{"formula": "RuBr2 + O⁺ + 2e⁻ channel in the electron ionization of gas-phase RuOBr2", "xc": "ωB97M-V//ωB97X-D3(BJ)", "remark": "not checked against measurements; a ground state's spin is unsure", "thermochemical threshold at 0 K [eV]": 17.87}
{"formula": "interstitial O in amorphous In-Ga-Zn-O with an In:Ga:Zn atomic ratio of 1:4:1", "case": "at a site where it rests at charge 0 as a peroxide ion, with O bonded to Ga at 1.84 Å, Zn at 2.04 Å, and O bonded to In at 2.22 Å, Ga at 2.28 Å", "xc": "DFT (r2SCAN)", "remark": "a learned potential made the glass; not checked against measurements, and a related check on crystals missed; one site in one model; includes a lasting rearrangement of the glass", "(0/2-) CTL above the VBM [eV]": 0.16}
{"formula": "amorphous In-Ga oxide (In:Ga = 1:1)", "case": "O atom (neighbours Ga at 1.90 Å (which has 4 O), Ga at 1.96 Å (4 O), In at 2.27 Å (5 O), In at 2.32 Å (5 O); 2.5 Å from the defect) at an O vacancy (charge +2; the missing O was bonded to 1 In and 2 Ga; nearest metals In at 2.1 Å, Ga at 2.2 Å, Ga at 2.3 Å, Ga at 2.7 Å and Ga at 3.2 Å)", "xc": "LAK on r2SCAN geometries", "remark": "such values missed their lab check; a learned potential made the glass; includes a lasting rearrangement of the glass; the sign means little, as η is near 1", "¹⁷O quadrupolar coupling constant C_Q [MHz]": -1.76, "quadrupole asymmetry parameter η": 0.85}
{"formula": "SiBr2I2* → SiBrI2* + Br* on Si-terminated TiSi(210) (b < c < a)", "xc": "harmonic transition-state theory on optB88-vdW//rev-vdW-DF2", "remark": "the same calculation in rev-vdW-DF2 missed its lab check on barriers; an earlier saddle may be higher; it probably has a faster way to split; the saddle is mainly another motion than the bond's breaking", "log10(k_rev/s⁻¹) at 300 °C, per site at unit coverages": 3.2, "reactive sticking coefficient at 300 °C (log10)": 0.0}
{"formula": "Si(111):F with one F per top Si", "case": "etch step (*Si)3SiF + F2(g) → (*Si)2SiF2 + *SiF (F2 breaking the Si-Si back bond), surface unit cell of 1.15 nm²", "xc": "r2SCAN+rVV10", "remark": "not checked against measurements", "reaction energy referenced to the separated reactants [eV]": -6.84}
{"formula": "rutile O2Sn", "case": "Sn vacancy, charge -3, spin 1/2, about C1 symmetry, nucleus: Sn with 6 O at 2.06 to 2.07 Å, 3.56 Å from the atom with the most spin", "xc": "PBEsol on HSE06 geometries", "remark": "the isotropic part lacks core polarization", "¹¹⁹Sn isotropic hyperfine parameter [MHz]": 32.5, "axial hyperfine parameter b(¹¹⁹Sn) in A∥ = a + 2b [MHz]": -0.89}
{"formula": "gaseous GaMe3(AsH3)⁻", "case": "doublet, anion of: (arsine)trimethylgallium", "xc": "ωB97X-D3(BJ)", "remark": "the ion is at best metastable", "centre-to-ligand Ga–C distance [angstrom]": 2.020, "Ga–As separation [angstrom]": 2.592, "θ_min(As–Ga–C) [deg]": 104, "largest As–Ga–C bond angle [deg]": 108, "C–Ga–C angle [deg]": 113}
{"formula": "amorphous Ta2O5 with 4.7 OH per nm²", "case": "MoO2Cl2 adsorbed, 1.27 nm² cell, gas at 10 Pa", "xc": "transition-state theory on optB88-vdW//r2SCAN+rVV10", "remark": "not checked against measurements; includes a surface proton's move; one patch of a glass that a learned potential made; the slab has a lower form", "base-10 logarithm of the equilibrium fractional coverage of the intact adsorbate at 250 °C, without reactions": -0.1}